Compound & Space group & Case & Theory & Remark & Result \\
\hline
In-Ga-Zn oxide (amorphous, 5:1:6 metal atomic ratio) & - & Zn atom (bonded to 4 O at 1.90 to 2.06 Å) (the lower in coupling of 2 such), pristine structure from quench run 2 & r2SCAN with semicore states & such values missed their lab check; a learned potential made the glass & ⁶⁷Zn quadrupolar coupling constant C_Q -14.9 MHz \\
amorphous InGaZnO4 (cooled at 3 K/ps) & - & O atom (bonded to 2 In and 2 Zn; 2.97 Å from the defect) at an O vacancy holding one H (charge +1; as H on metal; the missing O was bonded to 3 In and 1 Zn; nearest metals Zn at 2.0 Å, In at 2.0 Å, In at 2.7 Å, In at 3.1 Å and Ga at 3.3 Å) & LAK on r2SCAN geometries & such values missed their lab check; a learned potential made the glass; the sign means little, as η is near 1 & C_Q(¹⁷O) 2.14 MHz \\
neutral Ta atom interacting with a neutral W atom in vacuum & - & most stable electronic state found, E = 0 for the dissociated atoms & scalar-relativistic r2SCAN & not checked against measurements; lacks spin-orbit coupling, which matters here & interatomic potential at 1.1 Å 152.9 eV; interatomic potential at 1.2 Å 90.35 eV; interatomic potential at 1.3 Å 52.34 eV; interatomic potential at 1.4 Å 29.04 eV; interatomic potential at 1.5 Å 14.89 eV; interatomic potential at 1.6 Å 6.540 eV \\
Br2 adsorbed on bare W(110) & - & coverage 0.88 per nm², reacted: split into 2 × Br (on W), 1 Br-Br bond opened & vdW-DF2 & the same calculation in r2SCAN+rVV10 missed its lab check & adsorption energy of the reacted state relative to the gas-phase molecule (negative if exothermic) -4.49 eV \\
a-Si4O5N2 & - & one HF molecule & r2SCAN on r2SCAN+rVV10 geometries & not checked against measurements; a learned potential made the glass; for the intact gas, which may also react with the glass & solution energy E_sol at the lowest-energy site (gas-phase reference, negative = bound, median over 5 simulation cells) -0.43 eV \\
Ti(CH3)(NH3)Cl3 on N/Ti-terminated TiN(100) & - & - & RPBE//rev-vdW-DF2 & the same calculation in rev-vdW-DF2 missed its lab check & E_form (ref. Ti(s), CH4(g), HCl(g), NH3(g), H2(g)) -4.89 eV \\
an intermediate of the gas-phase ligand exchange Ir(CH2CHCH2)(CO)3 + AlH3 → IrH(CO)3 + AlH2(CH2CHCH2) & - & singlet, with both the old and the new bonds, off the path & ωB97M-V//ωB97X-D3(BJ) & not checked against measurements & ΔH(298 K) relative to separated reactants -101.2 kJ mol⁻¹ \\
free-standing Hf0.5Zr0.5O2 slab (parent phase: polar orthorhombic Pca21, orientation: (111), cation layers: 2) & - & polar axis along c, alternating Hf and Zr planes, 4 H2O adsorbed on each surface and 1 H⁺ transferred from the positive to the negative surface per 45 Å² cell & LDA on r2SCAN+rVV10 geometries & not checked against measurements & surface formation energy (mean of both faces, relative to the crystal and free H2O at 0 K) -0.70 J m-2; energy with respect to the bulk monoclinic (P21/c) phase and isolated H2O at 0 K -453.2 meV per cation; relative energy of the parent bulk polymorph, referenced to bulk monoclinic P21/c 43.3 meV per cation; H2O adsorption energy per cell relative to the bare film (negative = favorable) -12.325 eV \\
hydroxylated wurtzite ZnO(0001), with 5.6 bridging OH per nm² & - & reaction OH* + BuSH → SBu* + H2O (BuSH = butanethiol), 1.08 nm² cell, gas at 10 Pa & transition-state theory on HSE06-D3(BJ)//r2SCAN+rVV10 & r2SCAN+rVV10 missed its lab check on sticking probabilities; an upper limit; includes a rearrangement of the surface; no saddle was found; the polar slab has an unscreened field; with estimated vibrations & log₁₀ of the net reaction rate per surface site (s⁻¹) at 150 °C, side reactions ignored 4.4; log₁₀ of the net reaction rate per surface site (s⁻¹) at 250 °C, side reactions ignored 4.4; log₁₀ of the net reaction rate per surface site (s⁻¹) at 350 °C, side reactions ignored 4.3; log₁₀ of the net reaction rate per surface site (s⁻¹) at 450 °C, side reactions ignored 4.3 \\
hexafluoroacetylacetone (enol) adsorbed on bare monoclinic HfO2(-111) & - & molecular adsorption, coverage 0.76 nm⁻² & rev-vdW-DF2//r2SCAN+rVV10 & not checked against measurements; at best metastable, as a reacted form is lower in r2SCAN+rVV10 & energy of adsorption, negative when adsorption is favorable -1.95 eV \\
rock salt AlN with Zn on 25% of the cation sites and Zr on 25% of the cation sites & - & stress-free, one quasi-random Al24Zn12Zr12N48 cell & HSE06 on r2SCAN+rVV10 geometries & not checked against measurements & VBO vs. wurtzite phase, anion-site alignment -0.02 eV; CBM relative to wurtzite CBM (aligned at the anions) -0.36 eV \\
α-Al2O3(0001) (hydroxylated, bridging OH: 15.3 nm⁻²) & - & band of the O-H stretch of OH bonded to two Al (the higher in wavenumber of 2 such; 2 modes per cell) at the reacting site before the step O-H* + Hf(OMe)4 → O-Hf(OMe)3* + MeOH, cell covering 1.4 square nanometres & DFT (PBEsol) & not checked against measurements & IR intensity per cell with the field normal to the surface 24 km/mol \\
3C-SiC & F-43m & Pd on C's site & hybrid DFT (HSE06) & - & zero-phonon line energy E_ZPL for capture of a hole by the defect with charge +1 1.67 eV; Franck–Condon relaxation energy on hole trapping by the +1 charge state 0.48 eV; average phonon energy for hole capture in charge state +1 60 meV; classical activation energy for non-radiative capture of a hole by the defect with charge +1 0.74 eV; photoluminescence peak energy for radiative recombination of a valence-band hole with the defect in charge state +1 1.19 eV; free-to-bound emission linewidth at 300 K (hole capture in charge state +1) 0.44 eV \\
amorphous gallium zinc oxide with an atomic Ga:Zn ratio of 1:5 & - & O atom (bonded to 3 Zn; to 5 Zn without the defect; 3.90 Å from the defect) at interstitial H (charge +1; as a hydroxyl; nearest metals Zn at 2.3 Å, Zn at 2.4 Å, Zn at 2.5 Å, Zn at 2.7 Å and Zn at 3.0 Å) & DFT (r2SCAN) & such values missed their lab check; a learned potential made the glass; the sign means little, as η is near 1 & C_Q(¹⁷O) 2.48 MHz; asymmetry η_Q of the quadrupole coupling tensor 0.95 \\
vacancy-compensated La-doped Pca2₁ ZrO2, La on 6.25% of cation sites and vacancies on 1.56% of O sites & - & (111)-oriented film, ε = +2% (biaxial), one Zr30La2O63 special quasirandom structure, monodomain, x1 along the long cell axis, x3 along P referenced to fluorite & DFT (PBEsol) & not checked against measurements & effective piezoelectric coefficient d33,f of a clamped film along the film normal -0.40 pm/V \\
cleavage of the Zn–O bond of the Zn(OH)(H2O)2–OZn(OH)(H2O)2 cluster by HF in aqueous solution (model of In, Ga, Zn or Sn oxide, e.g. IGZO or ITO) & - & microsolvated by 3 extra waters, 1 mol/L etchant, metal binds the entering ligand first & ωB97M-V/SMD//B3LYP-D4 & this method missed its lab check; includes the metal's uptake of water; the metal may hold too few waters; forms with a further bridge, which can be much lower, were left out & G(reactant complex) − G(separated reactants) at 25 °C -30.3 kJ mol⁻¹; ΔG of TS1 for Zn-F bond formation at 25 °C with respect to the separate reactants -18.8 kJ mol⁻¹; ΔG of the intermediate vs. separated reactants (bond intact, new ligand other than H2O on the metal, 25 °C) -33.0 kJ mol⁻¹; free energy of the second transition state (Zn–O bond breaking) relative to the isolated reactants at 25 °C -2.0 kJ mol⁻¹; ΔG_PC relative to isolated reactants (T = 25 °C) -22.1 kJ mol⁻¹ \\